DFT results

According to PBE, the (001) face of Ge [No. 96] (d$_{slab}$ = 5.3 Å, hydrogen termination) (remark: doubtful: it includes the strain energy of another functional's geometry) has an E$_{surf}$ with the bulk solid and H$_2$ molecules as reference states of 0.490 J m⁻².

At the LDA level, a neutral O interstitial in AlB2-type MgB2 [P6/mmm] (24-atom cell, B-rich) shows a formation energy E$_f$ of -2.30 eV.

At the HSE06 level, a 2D sheet of Ga$_8$TeSe$_3$S$_4$ (remark: doubtful) shows an IP of 6.34 eV.

According to HSE06@PBE, the (11-20) surface of CuPt-ordered GaAlAs2 [R3m] (10.1 Å film) has an electron affinity (EA) of 4.14 eV.

At the PBE level, neutral V$_{O}$ (next to 1 W) in ordered W$_{0.5}$Mo$_{0.5}$O$_3$ [No. 99] (calculated in a cell of 32 atoms) shows an average nearest-neighbor outward relaxation at the defect site of 0.521 Å and a largest displacement of a host atom of 0.521 Å.

At the PBEsol level, the (11-20) face of HfSiC$_2$ [No. 160] (d$_{slab}$ = 8.2 Å) shows an IP of 3.84 eV.

At the PBEsol level, a thin film exposing the (110) face of ScS (approximately 11 Å thick, with In on the outermost Sc sites) shows a mean density of states in a window of roughly ±0.2 eV centred on E$_F$ of 0.269 states/eV per atom.

At the PBEsol level, Nb$_{Ti}$ in half-Heusler SnNiTi [No. 216] (substituted fraction x = 1/8) shows a cell length a of 5.876 Å, an average nearest-neighbor distance at the 4-coordinate dopant site of 2.534 Å and a change in average atomic volume of 0.395 %.

At the vdW-DF-cx level, neutral V$_{O}$ (next to 4 Pb) in ZnPbO$_2$ [No. 129] (32-atom supercell, referenced to the pure elements) (remark: doubtful: it includes the strain energy of another functional's geometry) shows a formation energy E$_f$ of 3.56 eV.

At the PBEsol+D3(BJ) level, the (110) face of chalcopyrite GaAgSe$_2$ (d$_{slab}$ = 6.4 Å) shows an IP of 5.77 eV.

According to PBE+D3(BJ), a 2D sheet of ReMoS$_4$ [No. 51] (1 ML) has a mean density of states in a window of roughly ±0.2 eV centred on E$_F$ of 0.505 states/eV per atom.

At the PBEsol level, Ge$_{Si}$ in cristobalite SiO$_2$ [No. 92] (substituted fraction x = 1/8) (remark: doubtful: it includes the strain energy of another functional's geometry) shows an energy of substitution of 3.50 eV.